Computed values

| Crystal | System | Functional | Remark | log K for binding at 25 °C | Standard-state reaction Gibbs free energy (25 °C) [kJ mol⁻¹] |
|---|---|---|---|---|---|
| [Ni(H2PO4)2(H2O)4](aq) + H2PO4⁻(aq) ⇌ [Ni(H2PO4)3(H2O)3]⁻(aq) + H2O | ligand, in any protonation state: phosphate | ωB97M-V/SMD//B3LYP-D4 with 12 explicit outer waters | this method missed its lab check; the method's mean absolute error on like measurements is 2.5 log units | 1.4 | -8.1 |